First-principles data

At the Boltzmann equation in r2SCAN level, ordered Mg0.5Zn0.5Br2 (space group I4_1cd) (temperature: 300) shows a lattice thermal conductivity (κ_xx + κ_yy + κ_zz)/3 at 300 K (r2SCAN, BTE) of 0.25 W/mK, a lowest directional κ_L at 300 K (r2SCAN, phonon BTE) of 0.22 W/mK, a κ_ph anisotropy ratio (max/min, 300 K, r2SCAN-BTE) of 1.42, a r2SCAN average phonon linewidth-to-frequency ratio at 300 K of 4.5 % and a relative coherence contribution to the lattice thermal conductivity at 300 K (r2SCAN) of 53 %.
At the Boltzmann equation in r2SCAN+rVV10 level, ScSiSe3 (space group R-3) (temperature: 300) shows a lattice thermal conductivity (κ_xx + κ_yy + κ_zz)/3 at 300 K (r2SCAN, BTE) of 7.62 W/mK, a lowest directional κ_L at 300 K (r2SCAN, phonon BTE) of 1.64 W/mK, a κ_ph anisotropy ratio (max/min, 300 K, r2SCAN-BTE) of 6.45, a r2SCAN Boltzmann-equation mean phonon linewidth relative to frequency at 300 K of 0.94 % and a relative coherence contribution to the lattice thermal conductivity at 300 K (BTE, r2SCAN) of 1.58 %.
According to Boltzmann equation in r2SCAN, Tl2Ca2Pb2Mg3Ge4Se16 (space group I-42d) (temperature: 300) has a lattice thermal conductivity (κ_xx + κ_yy + κ_zz)/3 at 300 K (r2SCAN, BTE) of 0.32 W/mK, a lowest directional κ_L at 300 K (r2SCAN, phonon BTE) of 0.31 W/mK, a κ_ph anisotropy ratio (max/min, 300 K, r2SCAN-BTE) of 1.05, a r2SCAN average phonon linewidth-to-frequency ratio at 300 K of 6.0 % and a relative coherence contribution to the lattice thermal conductivity at 300 K (r2SCAN) of 67 %.
At the Boltzmann equation in r2SCAN level, Cs2Zn3Se4 (space group Ibam) (temperature: 300) shows a lattice thermal conductivity (κ_xx + κ_yy + κ_zz)/3 at 300 K (r2SCAN, BTE) of 1.12 W/mK, a lowest directional κ_L at 300 K (r2SCAN, phonon BTE) of 0.81 W/mK, a κ_ph anisotropy ratio (max/min, 300 K, r2SCAN-BTE) of 1.61, a r2SCAN Boltzmann-equation mean phonon linewidth relative to frequency at 300 K of 2.40 % and a relative coherence contribution to the lattice thermal conductivity at 300 K (BTE, r2SCAN) of 12.00 %.